First-principles data

According to r2SCAN+rVV10, AlN(10-10), with one OH on each top Al and one H on each top N, after replacing 6.5 OH per nm² by Cl (0.93 nm² surface cell) (remark: from a provisional projection; the starting surface has a lower form) has a mean Cl-Al ICOHP for added Cl bonded to 1 Al of -7.44 eV and an ICOBI-derived mean bond order of Cl–Al bonds formed by added Cl having 1 Al in the first coordination shell of 0.86.